{"formula": "tetragonal Cu2ZnNiTe4", "sg": "I-42m, tetragonal", "xc": "r2SCAN+rVV10", "electronic density of states at the Fermi level N(EF) [per eV per atom]": 0.65}
{"formula": "triclinic C18H16N2O2S2", "sg": "P-1, triclinic", "xc": "r2SCAN+rVV10", "formation energy [eV/atom]": -0.1}